compound & symmetry & case & method & remark & substitutional energy [eV] \\
\hline
CsCl-type CaHg & Pm-3m & Ga substituting for Hg, 1 in 16 & r2SCAN & - & 0.30 \\
Ti3CN2 & P-3m1 & Hf_Ti center (next to 6 N), sublattice concentration 1/12 & PET-MAD-S 1.6 (machine-learned potential) & - & 0.12 \\
Ta2AsP & Imm2 & Ge substituting for P, 1 in 9 & PET-OMat-S (machine-learned potential) & - & 1.68 \\
θ-Al2Cu & I4/mcm & Fe_Cu center, sublattice concentration 1/8 & PBE & doubtful: it includes the strain energy of another functional's geometry & -0.13 \\
Sn2PtS4Se2 & - & P_Se center in a sheet, sublattice concentration 1/6 & RPBE & doubtful: it includes the strain energy of another functional's geometry & 1.06 \\
MgSiO3 & C2/m & Ga_Mg center, sublattice concentration 1/6 & LDA & doubtful: it includes the strain energy of another functional's geometry & 4.43 \\
ScIn2GaO6 & R3 & Pb_Ga center, sublattice concentration 1/4 & revPBE & doubtful: it includes the strain energy of another functional's geometry & 3.10 \\
TiSn3S8 & R-3m & Te_S center (next to 2 Sn and 1 Ti), sublattice concentration 1/16 & PBEsol & - & 0.70 \\